Task: estimate the GGA-PBEsol result for P substituting for Te (site 1 of 7) in Cd8SeTe7 (P3m1) (1 in 21) (remark: doubtful).
Answer: calculated largest spacing between adjacent energy levels near the Fermi level 0.322 eV

Task: estimate the r²SCAN+D3(BJ)-ATM result for the (010) face of V5Si (Cmmm) (6.1 Å thick film).
Answer: work function 5.16 eV

Task: estimate the HSE06 hybrid DFT result for the (10-10) face of Mg5Cu (P-62m) (9.2 Å thick film) (remark: doubtful: it includes the strain energy of another functional's geometry).
Answer: surface energy γ 0.82 J/m2

Task: estimate the HSE12s result for the (10-11) face of Au8AgZn6 (R-3) (11.9 Å thick film).
Answer: DOS near EF (about ±0.2 eV) 0.244 states/eV per atom

Q: What does HSE06 hybrid DFT give for the V_Pd^{×} defect in RhPd2In4 (I4/mmm) (vs. pure elements, 28 atoms/cell) (remark: doubtful: it includes the strain energy of another functional's geometry)?
A: The E_f is 1.23 eV.

Q: What does GGA-PBEsol give for the (110) face of TiW2CrN2 (P4mm) (8.4 Å thick film)?
A: The work function is 4.01 eV.

Task: estimate the HISS result for a neutral Nb vacancy (site 2 of 5) in Nb14VSn (P4/mmm) (32-atom cell).
Answer: DOS near EF (about ±0.4 eV) 0.795 states/eV per atom

Task: estimate the HSE06 hybrid DFT result for Cd3Zn3STe5 (P1).
Answer: calculated largest spacing between adjacent energy levels near the Fermi level 1.521 eV and calculated E_LUMO − E_HOMO 1.521 eV

Task: estimate the r2SCAN meta-GGA result for the Rh_Mn^{×} defect in HfMnIrRh (F-43m) (calculated in a cell of 32 atoms).
Answer: DOS near EF (about ±0.4 eV) 0.363 states/eV per atom, spin polarization near the Fermi level -8.31 %, net magnetic moment of the simulation cell (spin only) 36.18 Bohr magnetons and highest spin magnetic moment among all atomic sites 4.149 Bohr magnetons

Q: What does HSE06 hybrid DFT give for the (11-20) face of BaLaPd2Sb2 (P-3m1) (9.1 Å thick film) (remark: doubtful: it includes the strain energy of another functional's geometry)?
A: The surface energy γ is 0.84 J/m2.

Q: What does DFT-LDA give for Zn2Ge3O8 (C2/m) (remark: doubtful)?
A: The harmonic mean of the directional hole effective masses is 1.577 m₀.

Q: What does HSE06 hybrid DFT give for the (110) face of Co2NiGa3 (P4/mmm) (7.9 Å thick film) (remark: doubtful)?
A: The work function is 4.56 eV.

Q: What does GGA-PBEsol give for the Au_Si defect in ilmenite-type zinc metasilicate (site fraction 1/8)?
A: The net magnetic moment of the simulation cell (spin only) is 1 Bohr magnetons and the highest spin magnetic moment among all atomic sites is 0.344 Bohr magnetons.

Task: estimate the r2SCAN meta-GGA result for the (001) face of Na4UO5 (I4/m) (9.2 Å thick film).
Answer: CBM depth below vacuum 2.12 eV

Q: What does vdW-DF3-opt2 give for the (100) face of SrAu2Ag2 (I4/mmm) (6.2 Å thick film) (remark: doubtful: it includes the strain energy of another functional's geometry)?
A: The surface energy γ is 0.98 J/m2.

Task: estimate the HSE12 result for a neutral Mn-on-Cr antisite in a sheet of MnCr2O8 (33-atom cell).
Answer: net magnetic moment of the simulation cell (spin only) 10 Bohr magnetons and highest spin magnetic moment among all atomic sites 2.767 Bohr magnetons